formula; space group; case; functional; mean atomic volume [Å^3/atom]
Ca2NiLi3Ga4; P-4m2; -; r2SCAN+rVV10; 18.5
ordered SnTe0.25S1.75; P3m1; +1.5% biaxial strain parallel to (0001); LDA; 23.0